DFT results

formula, symmetry, functional, result
Na4Sc3US8, R-3m, r2SCAN, electric field gradient Vzz at Sc 0.70 ×10²¹ V/m²; EFG asymmetry parameter η at the Sc site 0.73; Sc quadrupolar coupling constant CQ (absolute value) 3.75 MHz; highest zero-field quadrupole resonance frequency of the Sc nuclei 0.758 MHz
barium silicide BaSi6, Cmcm, r2SCAN, average Bader volume of Ba 24.2 Å3; average Bader volume of Si 19.4 Å3
Ti-Co-Ni compound Ti2CoNi, P4/mmm, r2SCAN, reflectivity for light of wavelength 450 nm 52 %; reflectivity for light of wavelength 550 nm 44 %; reflectivity for light of wavelength 633 nm 39 %; reflectivity for light of wavelength 650 nm 39 %
yttrium palladium germanide YPd7Ge2, I4/mmm, r2SCAN, elastic modulus c11 203 GPa; elastic modulus c12 134 GPa; elastic modulus c13 109 GPa; elastic modulus c33 217 GPa; elastic modulus c44 39.8 GPa; elastic modulus c66 73.9 GPa
Sr-Ag-Zn compound Sr2Ag2Zn15, R-3m, r2SCAN, unscreened free-electron (Drude) plasma energy 4.97 eV; unscreened plasma energy (minimum over polarisation directions) 4.36 eV; position of the lowest plasmon resonance 11.13 eV; plasmonic quality factor −ε1/ε2 at 633 nm 0.60; solar absorptance of an opaque sample 26 %; luminous transmittance of a 10 nm thick film 18 %
TlAuCl5, P-1, r²SCAN+rVV10, "theoretical direct gap Eg,dir with spin-orbit coupling included 1.36 eV"
praseodymium cobalt boride PrCo2B2, I4/mmm, r2SCAN, electric field gradient Vzz at Co 1.69 ×10²¹ V/m²; EFG asymmetry parameter η at the Co site 0.00; Co quadrupolar coupling constant CQ (absolute value) 17.2 MHz; highest zero-field quadrupole resonance frequency of the Co nuclei 3.69 MHz; electric field gradient Vzz at B 0.94 ×10²¹ V/m²; EFG asymmetry parameter η at the B site 0.00
BiPO4, I41/amd, r2SCAN, average Bader volume of Bi 16.1 Å3; average Bader volume of P 2.8 Å3; average Bader volume of O 14.9 Å3